MnIrCoAl in P4222 by PBEsol => compression modulus 227 GPa
cubic LiRb₂NF₆ in No. 225 by PBEsol => compression modulus 49 GPa
Sn2CdBr6 in P-31m by LDA => compression modulus 28 GPa
tetragonal In₂SrS₄ in No. 97 by PBEsol => compression modulus 35 GPa
tetragonal PbPd₅P in No. 123 by r2SCAN => compression modulus 155 GPa
tetragonal Al₄Co₂NbTa in No. 115 by PBEsol => compression modulus 136 GPa
monoclinic Cd₂BaCs₂Te₄ in No. 12 by SevenNet-0 (machine-learned potential) => compression modulus 14 GPa
orthorhombic CuAgPtCo in No. 25 by SevenNet-0 (machine-learned potential) => compression modulus 151 GPa
Mg3MnO4 in Pmmm by r2SCAN => compression modulus 166 GPa
tetragonal AlCu₄La₅ in No. 123 by r2SCAN => compression modulus 55 GPa
rhombohedral GaCo₃Mg₂ in No. 166 by r2SCAN => compression modulus 117 GPa
orthorhombic W₅Nb₂Ta in No. 63 by PET-MAD-S 1.6 (machine-learned potential) => compression modulus 188 GPa